Relaxed structures from a DFT study of these cases:
- an O vacancy with added Cl near the interface of amorphous Al2O3 on amorphous SiO2
- an O vacancy near the interface of amorphous Al2O3 on amorphous SiO2

They can include metastable forms and reference structures, such as a clean host or a free molecule. Learned potentials proposed many of the starting structures, and made any amorphous part.

A periodic cell (Al52ClO147Si35, charge +1), relaxed in HSE06:
235
Lattice="11 0 0 0 11 0 0 0 24.3453" pbc="T T T"
Al 5.398 1.079 0.073
Al 2.444 2.844 0.137
O 0.887 2.035 0.239
O 3.917 8.947 0.241
Si 6.995 7.504 0.315
O 3.118 6.062 0.443
O 4.09 2.199 0.482
Si 8.739 5.238 0.504
O 2.142 10.61 0.617
Al 5.856 4.91 0.692
Al 0.445 0.397 0.838
Al 10.467 2.937 0.835
O 9.667 1.438 1.244
O 5.941 6.638 1.248
Al 9.778 7.844 1.19
O 7.518 4.464 1.299
O 8.026 8.363 1.278
Al 3.661 10.247 1.517
O 1.815 8.134 1.581
O 5.108 0.23 1.671
O 9.465 6.112 1.697
O 2.466 3.413 1.848
Al 2.492 6.529 1.954
Al 4.084 2.9 2.185
O 5.27 4.153 2.163
O 10.817 3.709 2.408
Al 8.485 1.272 2.513
O 10.477 8.538 2.595
O 0.511 10.91 2.578
O 7.497 10.85 2.756
O 6.993 2.242 2.89
Al 10.585 5.407 2.857
O 1.318 5.62 2.894
Al 7.414 9.12 2.903
Al 1.196 9.247 2.861
Al 5.432 6.901 3.004
O 5.793 8.569 3.02
Al 6.925 4.083 3.066
O 3.008 9.973 3.118
Al 5.907 0.84 3.181
Al 1.455 3.719 3.29
O 3.699 6.591 3.298
O 4.338 1.935 3.629
O 9.537 1.461 3.949
O 6.369 5.694 3.934
Al 0.229 0.911 3.969
O 1.472 2.103 4.13
O 8.34 4.015 4.138
O 10.069 6.307 4.226
O 8.364 8.443 4.175
O 2.814 4.08 4.434
Al 10.144 8.064 4.373
O 0.986 8.536 4.479
Al 3.859 10.353 4.602
O 5.544 10.927 4.684
Al 3.169 5.742 4.82
Al 3.133 2.341 5.017
O 10.667 3.962 5.149
Al 9.293 2.753 5.16
Al 9.13 5.23 5.232
O 0.193 10.865 5.415
O 3.605 8.877 5.549
O 2.95 0.528 5.569
Al 6.3 5.974 5.777
O 4.502 5.632 5.898
Al 1.941 8.313 5.899
O 8.115 6.406 6.046
Al 7.952 8.319 5.98
O 8.041 10.242 5.984
O 2.119 6.593 6.083
O 6.138 7.763 6.088
Al 6.56 0.182 6.168
O 9.858 8.301 6.172
Al 9.62 10.894 6.308
Al 1.557 0.069 6.528
O 9.781 1.662 6.533
O 6.94 1.827 6.457
O 8.822 3.964 6.577
O 3.643 2.864 6.745
Al 4.825 8.661 6.784
Al 10.705 4.042 6.97
O 6.255 4.586 6.985
O 10.854 5.842 7.207
Al 7.354 3.28 7.273
O 1.448 3.97 7.269
Al 4.494 4.42 7.316
O 1.698 9.458 7.303
O 5.75 10.09 7.253
Al 1.693 5.668 7.597
Al 9.649 7.08 7.6
O 1.281 1.327 7.683
O 8.118 8.197 8.001
O 9.898 10.775 8.046
Al 2.368 2.715 8.057
Al 10.556 1.462 8.306
O 3.354 5.511 8.338
O 4.067 8.766 8.396
O 10.284 3.216 8.538
O 8.717 5.838 8.778
O 10.32 8.124 8.925
Al 2.538 9.431 8.92
O 7.584 3.348 9.05
O 4.684 3.655 9.035
Al 9.054 9.531 8.965
Al 5.831 9.56 8.991
Al 9.13 4.227 9.406
Al 7.65 7.088 9.376
O 7.467 10.165 9.511
O 5.223 0.07 9.724
O 6.094 7.869 9.684
O 2.026 2.785 9.818
Cl 0.989 5.664 9.839
O 2.576 10.925 9.832
Al 6.138 3.634 10.001
Al 4.007 5.138 10.036
O 10.972 1.045 10.099
O 1.77 8.407 10.248
Al 10.981 8.337 10.501
Al 6.789 0.49 10.607
O 5.804 5.287 10.558
O 9.912 9.82 10.635
Al 1.718 1.264 10.701
O 8.423 1.064 10.915
O 3.908 6.759 10.898
O 9.71 4.217 11.012
Si 9.837 0.381 11.109
O 7.895 6.984 11.132
Al 4.116 10.79 11.055
O 6.076 2.298 11.167
Al 1.476 3.902 11.266
Al 5.811 6.992 11.259
Si 2.898 7.912 11.442
O 3.297 4.18 11.555
O 3.79 9.197 11.607
O 10.431 7.49 11.839
O 3.114 0.924 11.991
O 5.829 10.851 12.015
O 0.97 2.348 12.095
O 7.57 3.915 12.397
Si 8.983 7.14 12.377
Si 9.133 4.292 12.502
O 10.331 0.551 12.633
O 0.967 4.943 12.572
Si 6.453 2.843 12.698
O 2.082 7.403 12.71
O 5.889 7.653 12.861
Si 3.666 4.011 13.189
O 9.113 5.743 13.177
Si 10.841 1.969 13.267
O 5.24 3.717 13.294
O 9.792 3.153 13.404
O 8.393 8.262 13.365
Si 1.693 6.018 13.498
Si 6.027 0.19 13.589
Si 3.18 1.107 13.632
O 6.883 1.584 13.615
O 2.978 2.696 13.864
O 3.134 5.33 13.939
Si 6.874 8.326 13.943
O 4.586 0.581 14.185
O 2.087 0.152 14.319
O 6.642 9.913 14.296
O 0.775 6.4 14.744
O 0.189 1.694 14.806
O 6.804 7.589 15.362
Si 1.068 0.548 15.525
O 0.218 10.318 16.074
Si 0.092 6.422 16.193
O 9.89 5.351 16.391
O 10.48 7.893 16.467
O 1.913 1.19 16.718
Si 6.85 7.691 16.965
Si 10.746 9.282 17.231
O 1.228 6.07 17.27
O 7.092 9.269 17.396
O 7.911 6.62 17.53
O 5.474 7.035 17.476
O 8.197 1.05 17.561
Si 8.931 5.397 17.705
O 1.596 3.526 17.776
O 8.293 3.886 17.858
O 3.177 7.968 17.92
O 9.473 9.85 18.022
Si 1.872 1.986 18.105
Si 7.995 10.469 18.088
Si 1.875 5.026 18.297
O 3.458 5.379 18.339
Si 4.214 6.82 18.408
O 0.823 9.051 18.393
Si 8.085 2.409 18.515
O 3.299 1.849 18.853
Si 2.301 8.845 18.936
O 9.808 5.894 18.98
O 0.786 1.273 19.108
O 2.996 10.274 19.073
O 6.593 2.226 19.15
O 7.353 10.72 19.569
O 9.124 2.312 19.785
O 1.157 5.136 19.751
Si 3.426 0.591 19.866
O 4.635 7.047 19.965
Si 6.423 0.939 20.133
O 4.93 0.415 20.301
Si 10.696 5.589 20.295
O 2.304 8.065 20.358
Si 0.837 1.143 20.742
O 2.392 0.835 21.113
Si 9.742 2.957 21.147
O 9.76 4.541 21.091
Si 3.604 7.483 21.136
O 0.302 2.545 21.317
O 10.868 0.061 21.434
O 10.973 6.693 21.413
O 6.776 1.426 21.608
O 4.276 8.702 21.969
O 3.313 6.261 22.125
O 9.852 8.833 22.105
O 8.946 2.484 22.471
Si 10.956 7.754 22.599
Si 10.003 10.344 22.604
Si 7.81 1.394 22.817
O 8.534 10.956 22.838
O 1.433 8.355 22.885
O 2.527 4.019 23.268
Si 4.925 9.264 23.299
O 5.079 10.834 23.294
Si 3.49 5.294 23.4
O 5.051 4.839 23.561
O 6.3 8.458 23.616
O 7.867 6.308 23.964
O 10.451 7.294 24.069
O 10.713 10.297 24.068
O 6.987 1.705 24.175
O 9.774 4.221 24.261
Al 2.088 8.916 24.33

A periodic cell (Al52ClO147Si35, net moment 1 μB), relaxed in HSE06:
235
Lattice="11 0 0 0 11 0 0 0 24.3453" pbc="T T T"
Al 5.367 0.979 0.132
Al 2.38 8.378 0.082
Al 2.511 2.869 0.164
O 2.861 6.314 0.259
Si 7.144 7.414 0.285
O 1.048 1.921 0.354
O 4.187 8.676 0.366
O 4.105 2.154 0.519
Si 8.906 5.145 0.472
Al 5.993 4.822 0.628
O 2.385 10.26 0.583
Al 0.881 0.18 0.725
Al 10.527 2.793 0.841
O 9.443 1.521 1.15
O 7.647 4.345 1.191
O 6.084 6.541 1.205
Al 9.851 7.721 1.315
O 8.103 8.29 1.296
Al 3.834 9.985 1.612
O 5.14 0.162 1.729
O 9.547 5.992 1.732
O 1.859 7.988 1.742
O 2.623 3.637 1.785
Al 2.393 6.317 1.987
O 5.434 4.109 2.118
Al 4.173 2.944 2.201
O 10.937 3.523 2.397
Al 8.493 1.27 2.529
O 0.642 10.861 2.48
O 10.5 8.557 2.652
O 7.493 10.841 2.778
Al 5.488 6.788 2.938
O 5.788 8.486 2.936
Al 7.407 9.098 2.874
Al 1.247 9.177 2.931
Al 7.136 4.101 3.028
O 1.214 5.502 2.988
O 7.073 2.261 3.098
Al 10.357 5.099 3.079
Al 5.923 0.837 3.245
Al 1.532 3.679 3.229
O 3.753 6.403 3.172
O 3.058 9.868 3.177
O 4.41 1.936 3.613
O 8.782 4.23 3.806
Al 0.3 0.887 3.856
O 9.622 1.456 3.893
O 6.456 5.627 3.932
O 1.592 2.034 4.009
O 8.338 8.418 4.156
O 10.131 6.325 4.309
O 2.892 4.001 4.378
Al 10.151 8.063 4.398
O 0.966 8.567 4.579
Al 3.187 5.67 4.744
Al 3.844 10.28 4.677
O 5.522 10.86 4.699
Al 3.198 2.308 4.991
Al 9.417 2.715 5.144
O 10.829 3.804 5.26
Al 9.259 5.312 5.449
O 0.21 10.928 5.367
O 2.992 0.54 5.582
O 3.542 8.838 5.644
O 4.523 5.565 5.825
Al 6.309 5.955 5.781
O 2.12 6.502 5.911
Al 7.864 8.347 5.939
Al 1.865 8.257 6.042
O 7.967 10.238 5.972
O 8.075 6.464 6.072
O 6.07 7.742 6.064
Al 6.481 0.137 6.216
O 8.53 3.833 6.225
O 9.791 8.454 6.184
Al 9.625 10.73 6.277
Al 1.55 0.164 6.498
O 9.615 1.541 6.516
O 6.619 1.767 6.629
O 3.624 2.895 6.73
O 10.447 5.772 6.912
Al 4.768 8.59 6.851
Al 0.002 4.134 6.982
O 6.244 4.641 7.086
Al 7.255 3.223 7.215
Al 4.5 4.444 7.305
O 1.652 9.606 7.322
O 5.712 10.01 7.281
O 1.647 4.279 7.471
O 1.228 1.51 7.577
Al 9.526 7.106 7.578
Al 2.035 6.018 7.67
O 8.043 8.213 8.017
O 9.908 10.731 8.034
Al 2.415 2.801 8.089
Al 10.473 1.477 8.187
O 10.243 3.279 8.361
O 3.641 5.722 8.361
O 4.027 8.773 8.472
O 8.639 5.843 8.783
O 10.244 8.085 8.93
Al 2.46 9.41 8.908
O 7.558 3.319 9.003
Al 9.009 9.533 8.956
Al 5.78 9.56 9.017
O 4.571 3.632 9.053
Al 9.09 4.228 9.324
Al 7.596 7.094 9.391
O 7.427 10.181 9.516
O 5.174 0.081 9.728
O 6.058 7.886 9.733
O 1.996 2.797 9.829
O 2.51 10.921 9.838
Al 6.093 3.624 9.937
Cl 1.025 5.685 9.851
O 10.904 1.11 10.032
Al 4.026 5.19 10.064
O 1.734 8.427 10.303
O 5.801 5.283 10.545
Al 10.947 8.337 10.48
Al 6.747 0.506 10.591
O 9.895 9.838 10.605
Al 1.659 1.274 10.673
O 8.38 1.078 10.915
O 9.683 4.197 10.938
O 3.903 6.781 10.981
Al 4.053 10.793 11.042
Si 9.804 0.405 11.055
O 6.04 2.317 11.142
O 7.862 6.99 11.149
Al 1.468 3.918 11.262
Al 5.8 6.998 11.292
Si 2.865 7.935 11.489
O 3.28 4.206 11.57
O 3.739 9.228 11.681
O 10.411 7.506 11.834
O 3.084 0.945 11.985
O 5.804 10.86 12.005
O 0.948 2.355 12.08
O 7.544 3.935 12.364
Si 9.114 4.287 12.434
Si 8.97 7.14 12.37
O 10.325 0.55 12.578
O 0.94 4.934 12.59
Si 6.426 2.867 12.666
O 2.048 7.405 12.754
O 5.885 7.664 12.894
O 9.117 5.727 13.138
Si 10.81 1.965 13.228
Si 3.644 4.025 13.196
O 9.754 3.143 13.347
O 5.223 3.742 13.291
O 8.399 8.261 13.373
Si 1.655 6.013 13.519
Si 6.01 0.208 13.57
Si 3.165 1.116 13.62
O 6.852 1.61 13.593
O 2.966 2.703 13.869
Si 6.884 8.352 13.948
O 3.098 5.327 13.97
O 4.569 0.583 14.179
O 2.072 0.173 14.33
O 6.65 9.943 14.285
O 0.137 1.693 14.775
O 0.726 6.386 14.766
O 6.841 7.627 15.375
Si 1.046 0.59 15.518
O 0.224 10.359 16.109
Si 0.038 6.472 16.209
O 9.837 5.408 16.448
O 10.425 7.951 16.448
O 1.876 1.28 16.695
Si 6.826 7.748 16.972
Si 10.708 9.322 17.241
O 1.171 6.175 17.306
O 5.421 7.107 17.421
O 7.052 9.329 17.396
O 8.146 1.117 17.588
O 7.858 6.683 17.6
O 1.595 3.629 17.724
Si 8.887 5.463 17.769
O 8.239 3.953 17.923
O 3.147 8.069 17.921
O 9.433 9.914 18.011
Si 1.847 2.09 18.073
Si 7.954 10.527 18.093
Si 1.835 5.112 18.302
O 3.414 5.479 18.344
Si 4.182 6.913 18.384
O 0.755 9.046 18.423
Si 8.033 2.465 18.56
O 3.271 1.929 18.825
Si 2.25 8.912 18.95
O 9.773 5.972 19.032
O 0.738 1.436 19.083
O 2.875 10.375 19.055
O 6.546 2.266 19.201
O 7.303 10.751 19.572
Si 3.364 0.673 19.846
O 9.076 2.358 19.818
O 1.115 5.164 19.757
O 4.642 7.138 19.929
Si 6.369 0.956 20.157
O 4.864 0.438 20.271
Si 10.67 5.641 20.341
O 2.316 8.142 20.377
Si 0.772 1.221 20.708
O 2.336 0.947 21.087
O 9.716 4.591 21.11
Si 3.607 7.498 21.123
Si 9.661 3.009 21.195
O 10.81 0.064 21.261
O 0.207 2.559 21.396
O 10.989 6.708 21.479
O 6.702 1.381 21.647
O 3.3 6.19 21.997
O 4.308 8.6 22.068
O 9.929 8.863 22.15
O 8.794 2.585 22.481
Si 10.046 10.41 22.547
Si 0.015 7.781 22.674
O 8.564 0.003 22.789
Si 7.762 1.397 22.848
O 1.52 8.286 22.959
O 2.495 4.038 23.286
Si 3.41 5.346 23.362
Si 5.056 9.126 23.365
O 5.131 10.698 23.373
O 6.474 8.353 23.543
O 4.95 4.915 23.648
O 8.021 6.222 23.933
O 10.84 10.495 23.927
O 10.502 7.324 24.14
O 6.906 1.687 24.183
O 9.992 4.168 24.245

A periodic cell (Al52ClO147Si35, charge -1), relaxed in HSE06:
235
Lattice="11 0 0 0 11 0 0 0 24.3453" pbc="T T T"
Al 5.372 0.97 0.145
Al 2.533 2.861 0.133
Al 2.389 8.409 0.081
O 2.851 6.32 0.224
O 1.063 1.92 0.34
Si 7.179 7.43 0.276
O 4.202 8.672 0.359
O 4.121 2.155 0.519
Si 8.925 5.154 0.457
Al 6.004 4.831 0.617
O 2.42 10.273 0.583
Al 0.911 0.181 0.741
Al 10.54 2.797 0.833
O 9.45 1.53 1.145
O 7.661 4.352 1.157
O 6.115 6.55 1.18
Al 9.877 7.731 1.329
O 8.133 8.307 1.29
Al 3.859 9.962 1.639
O 5.16 0.142 1.725
O 2.633 3.663 1.722
O 9.565 6.001 1.714
O 1.874 8.009 1.739
Al 2.401 6.33 1.957
O 5.452 4.121 2.103
Al 4.172 2.981 2.211
O 10.951 3.532 2.378
Al 8.506 1.29 2.537
O 0.663 10.861 2.489
O 10.524 8.553 2.672
O 7.514 10.853 2.781
O 1.22 5.509 2.945
Al 5.516 6.795 2.915
O 5.809 8.496 2.901
Al 7.43 9.111 2.882
Al 7.166 4.114 3.021
Al 1.265 9.169 2.982
O 7.081 2.273 3.087
Al 10.359 5.109 3.072
O 3.784 6.408 3.1
Al 5.929 0.84 3.245
Al 1.556 3.694 3.17
O 3.072 9.858 3.195
O 4.427 1.929 3.582
O 8.814 4.254 3.76
Al 0.311 0.905 3.854
O 9.636 1.484 3.892
O 6.487 5.642 3.901
O 1.596 2.068 3.98
O 8.352 8.418 4.162
O 2.972 3.995 4.253
O 10.151 6.318 4.321
Al 10.174 8.057 4.427
O 0.962 8.588 4.63
Al 3.217 5.669 4.67
Al 3.84 10.271 4.712
O 5.525 10.852 4.689
Al 3.217 2.326 4.959
Al 9.432 2.69 5.196
O 10.817 3.794 5.335
O 0.214 10.982 5.372
Al 9.275 5.29 5.463
O 3.003 0.582 5.553
O 4.557 5.55 5.741
O 3.527 8.844 5.676
Al 6.327 5.955 5.769
O 2.126 6.45 5.767
Al 7.857 8.343 5.951
O 7.971 10.238 5.975
O 8.431 3.809 6.142
O 8.077 6.461 6.053
O 6.062 7.734 6.069
Al 6.475 0.121 6.218
Al 1.832 8.219 6.154
O 9.787 8.471 6.204
Al 9.642 10.698 6.299
Al 1.566 0.255 6.497
O 9.582 1.519 6.545
O 6.561 1.751 6.646
O 3.607 2.947 6.671
O 10.403 5.758 6.919
Al 4.743 8.564 6.876
Al 0.091 4.181 7.035
O 6.219 4.656 7.108
Al 7.205 3.215 7.196
Al 4.468 4.496 7.244
O 1.639 9.737 7.31
O 5.709 9.989 7.273
O 1.235 1.612 7.57
O 1.716 4.388 7.552
Al 2.117 6.211 7.616
Al 9.536 7.111 7.594
O 8.033 8.21 8.011
Al 2.49 2.878 8.138
O 9.911 10.728 8.058
Al 10.477 1.495 8.185
O 10.22 3.303 8.348
O 3.738 5.807 8.309
O 4.052 8.802 8.523
O 8.612 5.834 8.78
Al 2.391 9.28 8.845
O 7.491 3.311 8.992
O 4.421 3.611 9.021
O 10.198 8.073 8.978
Al 8.988 9.537 8.962
Al 5.752 9.563 9.015
Al 9.039 4.215 9.314
Al 7.591 7.095 9.392
O 7.403 10.19 9.504
O 5.142 0.089 9.725
O 6.066 7.891 9.756
O 2.458 10.833 9.845
O 1.985 2.76 9.862
Al 5.985 3.603 9.89
O 10.871 1.112 10.037
Al 3.945 5.238 10.031
Cl 1.169 5.643 9.97
O 1.699 8.411 10.365
O 5.731 5.256 10.509
Al 10.92 8.344 10.513
Al 6.715 0.505 10.581
Al 1.636 1.223 10.65
O 9.857 9.838 10.627
O 8.346 1.089 10.911
O 9.649 4.194 10.927
O 3.888 6.796 10.997
Al 3.982 10.74 10.995
Si 9.767 0.409 11.055
O 5.991 2.32 11.129
O 7.843 6.938 11.156
Al 1.49 3.871 11.306
Al 5.775 6.97 11.282
Si 2.834 7.928 11.53
O 3.291 4.186 11.607
O 3.701 9.223 11.763
O 10.393 7.484 11.852
O 3.078 0.925 11.966
O 5.81 10.817 11.986
O 0.938 2.304 12.098
O 7.521 3.923 12.365
Si 9.091 4.266 12.425
Si 8.95 7.106 12.372
O 10.273 0.536 12.587
Si 6.404 2.851 12.65
O 0.945 4.849 12.674
O 2.041 7.354 12.795
O 5.873 7.621 12.898
O 9.106 5.698 13.15
Si 10.786 1.944 13.227
Si 3.649 4 13.221
O 9.727 3.12 13.34
O 5.225 3.718 13.33
O 8.384 8.234 13.373
Si 5.998 0.177 13.54
Si 3.16 1.087 13.595
O 6.835 1.584 13.566
Si 1.661 5.963 13.556
O 2.967 2.669 13.879
Si 6.868 8.329 13.938
O 3.107 5.293 14.021
O 4.558 0.546 14.162
O 2.061 0.158 14.325
O 6.633 9.918 14.281
O 0.112 1.675 14.78
O 0.732 6.362 14.803
O 6.842 7.613 15.376
Si 1.042 0.585 15.508
O 0.232 10.352 16.117
Si 0.034 6.468 16.23
O 9.833 5.405 16.477
O 10.417 7.947 16.463
O 1.868 1.284 16.688
Si 6.822 7.747 16.967
Si 10.708 9.322 17.246
O 1.157 6.189 17.346
O 5.414 7.107 17.413
O 7.05 9.329 17.393
O 8.145 1.121 17.595
O 7.849 6.688 17.619
O 1.602 3.636 17.726
Si 8.88 5.47 17.792
O 8.231 3.961 17.945
O 3.145 8.079 17.915
O 9.431 9.917 18.013
Si 1.849 2.093 18.064
Si 7.951 10.527 18.09
Si 1.829 5.115 18.32
O 3.407 5.489 18.363
Si 4.179 6.922 18.383
O 0.752 9.05 18.434
Si 8.033 2.467 18.57
O 3.275 1.93 18.813
Si 2.25 8.917 18.95
O 0.743 1.445 19.082
O 9.764 5.983 19.057
O 2.874 10.38 19.055
O 6.548 2.265 19.212
O 7.299 10.745 19.569
Si 3.367 0.681 19.841
O 9.08 2.36 19.824
O 1.104 5.148 19.773
O 4.653 7.16 19.92
Si 6.373 0.951 20.164
O 4.864 0.444 20.272
Si 10.667 5.642 20.361
O 2.326 8.146 20.373
Si 0.778 1.235 20.707
O 2.342 0.964 21.082
O 9.704 4.594 21.123
Si 3.62 7.507 21.122
Si 9.662 3.011 21.203
O 10.818 0.08 21.263
O 0.213 2.575 21.392
O 0.001 6.705 21.498
O 6.72 1.366 21.65
O 3.312 6.187 21.973
O 4.33 8.602 22.065
O 9.959 8.873 22.143
O 8.8 2.576 22.485
Si 10.07 10.416 22.556
Si 0.043 7.795 22.681
O 8.584 10.997 22.799
Si 7.772 1.385 22.86
O 1.551 8.307 22.942
O 2.523 4.026 23.245
Si 3.418 5.348 23.345
Si 5.074 9.13 23.367
O 5.144 10.702 23.362
O 6.498 8.367 23.536
O 4.961 4.931 23.634
O 8.064 6.249 23.913
O 10.873 10.502 23.928
O 6.912 1.676 24.186
O 10.01 4.174 24.228
O 10.544 7.359 24.151

A periodic cell (Al52O148Si35), relaxed in r2SCAN:
235
Lattice="11 0 0 0 11 0 0 0 24.3453" pbc="T T T"
Al 5.404 1.055 0.079
Al 2.447 2.823 0.11
O 0.884 2.018 0.228
O 3.931 8.93 0.234
Si 7.005 7.499 0.315
O 3.078 6.071 0.392
O 4.095 2.18 0.467
Si 8.752 5.227 0.496
O 2.167 10.611 0.616
Al 5.863 4.894 0.675
Al 10.466 2.919 0.84
Al 0.462 0.38 0.854
O 5.938 6.626 1.226
Al 9.785 7.825 1.219
O 9.665 1.42 1.257
O 7.529 4.436 1.266
O 8.033 8.354 1.291
Al 3.679 10.22 1.533
O 1.809 8.13 1.57
O 5.134 0.194 1.662
O 9.451 6.094 1.713
O 2.466 3.42 1.806
Al 2.476 6.515 1.927
O 5.282 4.144 2.147
Al 4.083 2.906 2.172
O 10.809 3.683 2.42
Al 8.505 1.264 2.559
O 10.484 8.506 2.626
O 0.52 10.874 2.585
O 7.518 10.834 2.784
O 7.004 2.233 2.901
Al 10.563 5.381 2.878
O 1.296 5.612 2.864
Al 7.428 9.101 2.945
Al 1.207 9.21 2.889
Al 5.42 6.872 2.995
O 5.803 8.541 3.029
Al 6.966 4.073 3.059
O 3.026 9.921 3.126
Al 5.907 0.829 3.189
Al 1.46 3.696 3.259
O 3.68 6.576 3.26
O 4.345 1.91 3.588
O 6.431 5.689 3.88
Al 0.244 0.87 3.988
O 9.569 1.466 3.982
O 1.477 2.076 4.096
O 8.425 4 4.099
O 8.387 8.434 4.219
O 10.087 6.275 4.263
O 2.805 4.061 4.379
Al 10.165 8.03 4.417
O 1 8.504 4.504
Al 3.873 10.28 4.628
O 5.553 10.889 4.678
Al 3.097 5.736 4.812
Al 3.147 2.315 4.986
Al 9.37 2.754 5.23
O 10.737 3.986 5.257
Al 9.118 5.202 5.257
O 0.203 10.833 5.437
O 2.952 0.485 5.537
O 3.597 8.821 5.589
O 4.536 5.578 5.72
Al 6.304 5.964 5.741
O 8.092 6.38 6.02
Al 1.923 8.247 5.954
Al 7.972 8.271 6.043
O 8.068 10.208 6.033
O 2.099 6.536 6.122
O 6.132 7.735 6.128
Al 6.567 0.138 6.17
O 9.901 8.205 6.222
O 6.943 1.792 6.434
Al 9.638 10.893 6.355
Al 1.584 0.056 6.547
O 9.819 1.642 6.568
O 3.723 2.837 6.627
O 8.803 3.947 6.578
Al 4.799 8.596 6.848
O 6.241 4.588 6.973
Al 10.905 4.114 7.059
Al 7.324 3.262 7.241
Al 4.473 4.47 7.199
O 5.73 10.059 7.247
O 1.68 9.438 7.33
O 1.645 3.998 7.382
O 0.01 5.853 7.535
O 1.365 1.348 7.677
Al 9.742 7.081 7.715
Al 1.851 5.663 7.947
O 8.14 8.199 8.025
Al 2.605 2.704 8.135
O 9.944 10.769 8.086
O 3.663 5.798 8.174
Al 10.638 1.479 8.324
O 10.303 3.238 8.533
O 4.04 8.813 8.456
O 8.685 5.831 8.742
O 4.403 3.569 8.919
O 7.466 3.34 9.031
O 10.334 8.173 8.991
Al 2.49 9.43 8.961
Al 5.797 9.602 9
Al 9.037 9.558 9.001
Al 7.591 7.061 9.343
Al 9.056 4.2 9.363
O 7.443 10.239 9.481
O 5.173 0.119 9.708
O 6.083 7.918 9.69
O 2.017 2.717 9.823
O 1.874 5.34 9.775
Al 5.907 3.632 9.883
O 2.514 10.911 9.895
Al 3.744 5.295 9.973
O 10.944 1.068 10.127
O 1.748 8.368 10.286
O 5.667 5.298 10.4
Al 6.753 0.56 10.581
Al 10.97 8.4 10.564
O 9.859 9.852 10.702
Al 1.687 1.301 10.773
O 9.72 4.287 10.944
O 8.385 1.117 10.955
O 3.901 6.834 10.986
Si 9.804 0.431 11.144
O 5.975 2.34 11.119
Al 1.533 4.072 11.053
O 7.852 6.928 11.103
Al 4.079 10.823 11.058
Al 5.759 6.971 11.23
Si 2.872 7.964 11.522
O 3.329 4.15 11.579
O 3.728 9.27 11.704
O 10.411 7.439 11.81
O 3.116 0.968 12.018
O 5.818 10.87 11.984
O 0.981 2.442 12.097
O 7.561 3.924 12.291
Si 8.95 7.117 12.337
Si 9.122 4.313 12.433
O 0.935 5.053 12.398
Si 6.415 2.895 12.637
O 10.339 0.61 12.655
O 2.048 7.475 12.796
O 5.888 7.657 12.841
Si 10.868 2.052 13.246
Si 3.646 4.01 13.185
O 9.065 5.74 13.169
O 5.244 3.775 13.313
O 8.395 8.278 13.307
O 9.772 3.199 13.374
Si 1.633 6.022 13.443
Si 6.028 0.215 13.555
O 6.853 1.628 13.555
Si 3.188 1.116 13.655
O 3.009 2.696 13.935
O 3.05 5.315 13.934
Si 6.883 8.349 13.902
O 4.59 0.554 14.196
O 2.076 0.159 14.327
O 6.671 9.941 14.259
O 0.679 6.331 14.699
O 0.209 1.773 14.802
O 6.846 7.621 15.339
Si 1.043 0.586 15.506
O 0.152 10.369 16.051
Si 0.05 6.417 16.162
O 9.831 5.373 16.409
O 10.48 7.91 16.444
O 1.898 1.169 16.73
Si 6.828 7.718 16.94
O 1.19 6.061 17.242
Si 10.722 9.309 17.202
O 5.433 7.057 17.41
O 7.045 9.298 17.392
O 8.185 1.07 17.575
O 7.874 6.659 17.57
Si 8.898 5.432 17.736
O 1.561 3.513 17.78
O 8.267 3.915 17.908
O 3.123 7.96 17.88
O 9.439 9.84 18.013
Si 1.846 1.972 18.111
Si 7.971 10.481 18.086
Si 1.848 5.024 18.271
O 3.435 5.378 18.3
Si 4.183 6.828 18.358
O 0.807 9.107 18.37
Si 8.072 2.424 18.538
O 3.27 1.848 18.877
Si 2.281 8.854 18.91
O 9.789 5.927 19.007
O 0.759 1.246 19.111
O 3.032 10.259 19.057
O 6.578 2.236 19.171
O 7.339 10.725 19.579
O 1.15 5.144 19.738
O 9.117 2.305 19.804
Si 3.418 0.577 19.874
O 4.61 7.068 19.916
Si 6.417 0.946 20.155
O 4.919 0.434 20.336
Si 10.694 5.59 20.305
O 2.277 8.074 20.338
Si 0.817 1.115 20.745
O 2.369 0.781 21.119
O 9.763 4.532 21.1
Si 3.587 7.486 21.107
Si 9.752 2.945 21.165
O 0.315 2.533 21.32
O 10.826 0.049 21.433
O 10.989 6.675 21.439
O 6.794 1.438 21.622
O 4.273 8.69 21.955
O 3.304 6.241 22.076
O 9.845 8.809 22.131
O 8.974 2.459 22.498
Si 10.968 7.743 22.621
Si 9.989 10.325 22.624
Si 7.817 1.384 22.842
O 1.446 8.362 22.875
O 8.516 10.93 22.864
O 2.534 3.994 23.229
Si 4.935 9.25 23.287
O 5.103 10.822 23.273
Si 3.479 5.286 23.368
O 5.045 4.842 23.544
O 6.314 8.445 23.598
O 7.892 6.311 23.956
O 10.482 7.283 24.099
O 10.723 10.287 24.075
O 6.988 1.708 24.19
O 9.806 4.222 24.255
Al 2.099 8.914 24.33
